First-principles data

splitting of adsorbed SiBr2Cl2 into adsorbed SiBrCl2 and one bromine adatom on the silicon-terminated (210) face of HfSi (axis lengths b < c < a) / RPBE//rev-vdW-DF2 (remark: the reactant is unbound in this method, so this means little) / ETS − EIS, with the adsorbed reactant as initial state 0.30 eV
reaction N2H4* → 2 NH2* on Ru(10-15) precovered with 1.8 PhEt per nm², 1.69 nm² cell, PhEt: ethylbenzene / r²SCAN+rVV10//rev-vdW-DF2 (remark: the same calculation in rev-vdW-DF2 missed its lab check on clean surfaces' barriers) / ETS − EIS, with the adsorbed reactant as initial state 0.37 eV / activation energy of the reverse reaction from the separately adsorbed products 3.16 eV
the reaction Ir(EtCp)(chd)* → Ir(cyclo[C(CHCH3)CHCHCHCH])(chd)* + H* on Ir(111) precovered with 3.7 NH per nm², 1.61 nm² cell, chd: 1,3-cyclohexadiene / optB88-vdW//rev-vdW-DF2 (remark: the same calculation in rev-vdW-DF2 missed its lab check on clean surfaces' barriers; the layer has a lower arrangement that the search missed; the search may have missed a lower arrangement of the layer) / ETS − EIS, with the adsorbed reactant as initial state 1.34 eV
reaction Co(Me-amd)2* → Co(Me-amd)* + Me-amd* on Co/Si-terminated CoSi2(110), Me-amd: N,N'-dimethylacetamidinate / rev-vdW-DF2 (remark: this method missed its lab check; DFT didn't follow the whole path) / ETS − EIS, with the adsorbed reactant as initial state 0.50 eV / ETS relative to the gas-phase reactant -3.02 eV
HCOOH* → COOH* + H* step on the (211) facet of Rh precovered with 1.7 hfac per nm², 1.78 nm² cell, hfac: hexafluoroacetylacetonate / RPBE//rev-vdW-DF2 (remark: the layer has a lower arrangement that the search missed; the search may have missed a lower arrangement of the layer; the saddle is mainly another motion than the bond's breaking) / ETS − EIS, with the adsorbed reactant as initial state 0.64 eV / activation energy of the reverse reaction from the separately adsorbed products 1.26 eV
reaction Ni(CH2CHCH2)(Cp)* → Ni(cyclo[CCHCHCHCH])(CH2CHCH2)* + H* on Si-terminated NiSi2(111) precovered with 15.6 Ni per nm², 1.15 nm² surface supercell / r²SCAN+rVV10//rev-vdW-DF2 (remark: the same calculation in rev-vdW-DF2 missed its lab check on clean surfaces' barriers) / ETS − EIS, with the adsorbed reactant as initial state 1.04 eV / ETS relative to the gas-phase reactant -1.78 eV
SiCl4* → SiCl3* + Cl* on Co/Si-terminated CoSi(100) with 2.6 acac per nm², 1.56 nm² cell, acac: acetylacetonate / rev-vdW-DF2 (remark: this method missed its lab check on clean surfaces' barriers) / ETS − EIS, with the adsorbed reactant as initial state 1.51 eV / ETS relative to the gas-phase reactant 1.08 eV
decomposition of surface-bound HCHO to surface-bound HCO and H on Mo(110) with 6.2 coadsorbed Br atoms per nm², 1.12 nm² surface supercell / r²SCAN+rVV10//rev-vdW-DF2 (remark: the same calculation in rev-vdW-DF2 missed its lab check on clean surfaces' barriers) / ETS − EIS, with the adsorbed reactant as initial state 0.31 eV / activation energy of the reverse reaction from the separately adsorbed products 1.14 eV / change in apparent activation energy relative to the clean surface, both measured from the gas phase 0.58 eV
Ta(CH3OH)(CH3O)2N* → Ta(CH3O)2N* + CH3OH* on TaN(10-11) (ε phase, N-term.) / optB88-vdW//rev-vdW-DF2 (remark: the same calculation in rev-vdW-DF2 missed its lab check; the barrier may be too low, as DFT didn't follow the whole path) / ETS − EIS, with the adsorbed reactant as initial state 0.29 eV
the reaction Ni(CH2CHCH2)(Cp)* → Ni(CH2CHCH2)* + (Cp)* on Al/Ni-terminated NiAl(110) precovered with 2.1 CH3CH(CH2)CH3 per nm², 0.94 nm² cell / rev-vdW-DF2 (remark: this method missed its lab check on clean surfaces' barriers; DFT didn't follow the whole path) / ETS − EIS, with the adsorbed reactant as initial state 0.85 eV / ETS relative to the gas-phase reactant 0.14 eV
surface reaction CH3CH(CH2)NCHCH_ads → CH3CH(CH)NCHCH_ads + H_ads on NiSi(010) terminated by both Ni and Si atoms (axis convention b < a < c) / RPBE//rev-vdW-DF2 / ETS − EIS, with the adsorbed reactant as initial state 1.37 eV
Si2Cl6* → 2 SiCl3* over Si-precovered, Si-terminated Mo3Si(110) at an extra Si density of 8.9 nm⁻², 1.35 nm² surface supercell / r²SCAN+rVV10//rev-vdW-DF2 (remark: the same calculation in rev-vdW-DF2 missed its lab check on clean surfaces' barriers; the path may rise further; only an estimate, as no saddle converged) / ETS − EIS, with the adsorbed reactant as initial state 0.82 eV / ETS relative to the gas-phase reactant 0.21 eV
cyclo[CH(SiCl)CHCHCHCH](ads) → C5H5(ads) + SiCl(ads) over Si-terminated Mo5Si3 (110) / r²SCAN+rVV10//rev-vdW-DF2 (remark: the same calculation in rev-vdW-DF2 missed its lab check) / ETS − EIS, with the adsorbed reactant as initial state 0.92 eV
reaction Rh(Cp)* → Rh(cyclo[CCHCHCHCH])* + H* on Al/Rh-terminated RhAl(110) precovered with 3.0 Cl per nm², 1.01 nm² surface supercell / optB88-vdW//rev-vdW-DF2 (remark: the same calculation in rev-vdW-DF2 missed its lab check on clean surfaces' barriers) / ETS − EIS, with the adsorbed reactant as initial state 1.53 eV / activation energy of the reverse reaction from the separately adsorbed products 1.03 eV
reaction Hf(cyclo[CCHCHCHCH])Cp(NH)Cl* → Hf(cyclo[CCHCHCHCH])(NH)Cl* + (Cp)* on Hf/N-terminated HfN(100) / rev-vdW-DF2 (remark: this method missed its lab check) / ETS − EIS, with the adsorbed reactant as initial state 1.48 eV
reaction Ni(acac)* → Ni* + acac* on Al-terminated Ni2Al3(10-11), acac: acetylacetonate / optB88-vdW//rev-vdW-DF2 (remark: the same calculation in rev-vdW-DF2 missed its lab check; the barrier may be too low, as DFT didn't follow the whole path; the barrier may be far too high, as the path may not begin at the reactant's lowest pose; an earlier saddle may be higher) / ETS − EIS, with the adsorbed reactant as initial state 0.90 eV
reaction SiHCl3* → SiHCl2* + Cl* on Ni-terminated δ-Ni2Si(100) (b < a < c) with 22.9 Ni per nm² preadsorbed, 1.05 nm² surface supercell / RPBE//rev-vdW-DF2 (remark: an adsorbed state may be short-lived; it may split as it lands; the saddle is mainly another motion than the bond's breaking) / ETS − EIS, with the adsorbed reactant as initial state 0.42 eV
reaction Nb(CH3)3Cl2* → Nb(CH2)(CH3)2Cl2* + H* on Si-terminated NbSi2(10-12) precovered with 6.5 CH3 per nm², 1.53 nm² surface supercell / r²SCAN+rVV10//rev-vdW-DF2 (remark: the same calculation in rev-vdW-DF2 missed its lab check on clean surfaces' barriers; the surface itself rearranges; the barrier may be far too high, as the path may not begin at the reactant's lowest pose; the saddle has no imaginary mode on a rigid slab; the layer rearranges into a higher form than its reference, and a lower one may exist; may include a further rebuilding of the surface) / ETS − EIS, with the adsorbed reactant as initial state 1.20 eV
SiClF2* ⟶ SiClF* + F* on the Si-terminated ZrSi2(021) surface (c < a < b) / rev-vdW-DF2 (remark: this method missed its lab check) / ETS − EIS, with the adsorbed reactant as initial state 0.92 eV
CH3CH(CH3)NH* → CH3CH(CH3)N* + H* on Al/Cu-terminated θ-CuAl2(101) / r²SCAN+rVV10//rev-vdW-DF2 (remark: the same calculation in rev-vdW-DF2 missed its lab check) / ETS − EIS, with the adsorbed reactant as initial state 1.59 eV
the reaction CH3O* → HCHO* + H* on Al/Cu-terminated η2-CuAl(001) (axes b < c < a) / rev-vdW-DF2 (remark: this method missed its lab check) / ETS − EIS, with the adsorbed reactant as initial state 1.40 eV
TiSi2(111) surface reaction SiH3Cl* → SiH3* + Cl* (C54 structure, Si-terminated slab, 5.9 at./nm² of preadsorbed I), 1.36 nm² surface supercell / optB88-vdW//rev-vdW-DF2 (remark: the same calculation in rev-vdW-DF2 missed its lab check on clean surfaces' barriers; the layer has a lower arrangement that the search missed; the surface itself rearranges; the path may rise further; only an estimate, as no saddle converged) / ETS − EIS, with the adsorbed reactant as initial state 0.74 eV / ETS relative to the gas-phase reactant 0.30 eV
the reaction cyclo[CH(SiCl2)CHCHCHCH]* → cyclo[CH(SiCl)CHCHCHCH]* + Cl* on Mo/Si-terminated tetragonal MoSi2(110) / rev-vdW-DF2 (remark: this method missed its lab check) / ETS − EIS, with the adsorbed reactant as initial state 0.04 eV
the reaction AlCl3* → AlCl2* + Cl* on Al-terminated RuAl(100) precovered with 2.5 Me-amd per nm², 1.61 nm² cell, Me-amd: N,N'-dimethylacetamidinate / optB88-vdW//rev-vdW-DF2 (remark: the same calculation in rev-vdW-DF2 missed its lab check on clean surfaces' barriers; the layer rearranges into a higher form than its reference, and a lower one may exist; the barrier may be too high, as the path starts above the reactants' lowest state; the saddle has no imaginary mode on a rigid slab) / ETS − EIS, with the adsorbed reactant as initial state 0.50 eV